Computed values

At the HSE06+D3(BJ) level, the neutral v_Se defect (site 4 of 5) in trigonal TaSn4Se10 (P-3m1) (relative to the pure elements, supercell of 45 atoms) (remark: doubtful: it includes the strain energy of another functional's geometry) shows an energy of formation of 1.25 eV.
At the GGA-PBEsol level, a neutral Mo vacancy in WMo2Ru3 (P-6m2) (54-atom cell, from the pure elements) shows an energy of formation of 2.77 eV.
At the r2SCAN+D3(BJ)-ATM level, the neutral v_Sb defect (site 2 of 5) in rhombohedral Sb10Se3 (R-3m) (52-site supercell, μ_Sb at the Sb-rich limit) (remark: doubtful: it includes the strain energy of another functional's geometry) shows an energy of formation of 1.52 eV.
According to BEEF-vdW, the neutral v_Hf defect (12-fold site) in monoclinic Hf3PTe3 (P21/m) (relative to the pure elements, supercell of 28 atoms) (remark: doubtful: it includes the strain energy of another functional's geometry) has an energy of formation of 2.51 eV.
According to rVV10, the neutral v_Se defect (site 3 of 7) in trigonal NbW3Se7Te (P3m1) (relative to the pure elements, supercell of 48 atoms) has an energy of formation of 3.25 eV.
At the LDA level, the neutral S_i defect in rhombohedral ordered MgS0.5Te0.5 (R3m) (relative to the pure elements, supercell of 64 atoms) (remark: doubtful: it includes the strain energy of another functional's geometry) shows an energy of formation of 0.00 eV.
According to LDA, a neutral In-on-Ga antisite in InGaAs2 (P-4m2) (32-atom cell, from the pure elements) (remark: doubtful: it includes the strain energy of another functional's geometry) has an energy of formation of 0.09 eV.
According to HSE06, the neutral v_Ta defect in tetragonal TaMo7 (P4/mmm) (32-site supercell, μ_Ta at the Ta-rich limit) (remark: doubtful: it includes the strain energy of another functional's geometry) has an energy of formation of 4.81 eV.
At the WC level, a neutral Al vacancy (next to 6 Ni) in Hf2Ni3CuAl2 (P3m1) (32-atom cell, from the pure elements) (remark: doubtful: it includes the strain energy of another functional's geometry) shows an energy of formation of 3.62 eV.
According to LDA, the neutral O_i defect in tetragonal Ca2Ag4ZnAl3 (P-4m2) (relative to the pure elements, supercell of 30 atoms) (remark: doubtful: it includes the strain energy of another functional's geometry) has an energy of formation of -3.97 eV.
At the r²SCAN level, the neutral v_O defect (site 3 of 3) in gamma-K2CO3 (relative to the pure elements, supercell of 24 atoms) shows an energy of formation of 4.90 eV.
According to r²SCAN, a neutral vanadium-on-titanium antisite in cubic TiV3 (Fm-3m) (32-site supercell, μ_V at the V-rich limit) has an energy of formation of -0.06 eV.
According to PET-OMat-S (machine-learned potential), a neutral Ba interstitial in BaPd3Ga4 (P4/mmm) (32-atom cell, from the pure elements) has an energy of formation of 2.85 eV.
At the MACE-MPA-0 (machine-learned potential) level, the neutral P_Te defect in tetragonal UPTe (I4/mmm) (relative to the pure elements, supercell of 30 atoms) shows an energy of formation of 0.43 eV.
At the MS0 level, the neutral v_Ir defect (site 3 of 5) in orthorhombic Nb5Ir7 (Pmm2) (24-site supercell, μ_Ir at the Ir-rich limit) (remark: doubtful: it includes the strain energy of another functional's geometry) shows an energy of formation of 2.72 eV.
At the HSE06 level, the neutral As_Ga defect (site 2 of 4) in monoclinic In2Ga4As5Sb (Pm) (relative to the pure elements, supercell of 24 atoms) (remark: doubtful: it includes the strain energy of another functional's geometry) shows an energy of formation of 2.21 eV.
According to GGA-PBEsol, the neutral Sn_Ge defect (site 1 of 4) in tetragonal ordered Sn0.125Ge0.875 (P-4m2) (32-site supercell, μ_Sn at the Sn-rich limit) has an energy of formation of 0.17 eV.
According to GGA-PBEsol, a neutral Pb vacancy (site 2 of 6) in Pb6SnS3Se4 (P1) (28-atom cell, from the pure elements) has an energy of formation of 1.57 eV.
At the MACE-MPA-0 (machine-learned potential) level, a neutral O interstitial in InGa2P3 (P2) (24-atom cell, from the pure elements) shows an energy of formation of -1.54 eV.
According to GGA-PBEsol, a neutral Al-on-P antisite (next to 3 Al and 1 Ga) in GaAl3P3As (Pm) (32-atom cell, from the pure elements) has an energy of formation of 3.77 eV.
At the r2SCAN+rVV10 level, the neutral v_N defect (next to 1 P) in tetragonal La3Ni2N3P2 (I4/mmm) (relative to the pure elements, supercell of 50 atoms) shows an energy of formation of 2.29 eV.
According to MACE-MPA-0 (machine-learned potential), the neutral v_P defect (site 6 of 6) in triclinic InGa4BP6 (P1) (relative to the pure elements, supercell of 24 atoms) has an energy of formation of 0.84 eV.
According to OFR2, the neutral N_i defect in orthorhombic Ti2VMo5N4 (Pmm2) (relative to the pure elements, supercell of 24 atoms) (remark: doubtful: it includes the strain energy of another functional's geometry) has an energy of formation of -3.11 eV.
At the PET-OMat-S (machine-learned potential) level, a neutral Zr vacancy in ZrSnPtS6 (Cm) (36-atom cell, from the pure elements) (remark: doubtful: it includes the strain energy of another functional's geometry) shows an energy of formation of 7.12 eV.